diamond cubic elemental silicon, complex of Fe in an interstitial position and substitutional Au (Feᵢ–Au_Si), charge +1, spin 1, about Cs symmetry, nucleus: Fe with 9 Si at 2.42 to 2.86 Å and 1 Au at 2.59 Å, part of the defect and with the most spin / HSE06 hybrid DFT (remark: transition-metal guests' couplings missed their lab check; may be spin-contaminated; the orbital term is left out, and may be large) / ⁵⁷Fe principal HFCC (least of the three by magnitude) -5.79 MHz / ⁵⁷Fe principal HFCC (middle of the three by magnitude) -14.8 MHz / ⁵⁷Fe hyperfine A-tensor principal value (largest in magnitude) -19.0 MHz / ⁵⁷Fe Fermi contact hyperfine term due to core spin polarization -47.0 MHz
beta-gallium sesquioxide, complex of Ga-site Fe and Ga-site Be (FeGa–BeGa), charge -1, spin 5/2, on the Ga site with 4 O at a mean 1.84 Å and the Ga site with 6 O at a mean 2.00 Å, about C1 symmetry, nucleus: Fe with 6 O at 1.91 to 2.26 Å, part of the defect and with the most spin / HSE06 hybrid DFT (remark: transition-metal guests' couplings missed their lab check; the orbital term is left out, and may be large) / ⁵⁷Fe principal HFCC (least of the three by magnitude) -20.3 MHz / ⁵⁷Fe principal HFCC (middle of the three by magnitude) -20.5 MHz / ⁵⁷Fe hyperfine A-tensor principal value (largest in magnitude) -20.7 MHz / ⁵⁷Fe Fermi contact hyperfine term due to core spin polarization -29.7 MHz